Within LDA+SOC, cubic CsKTe (No. 216) is found to have an average electron effective mass of 0.29 m_0.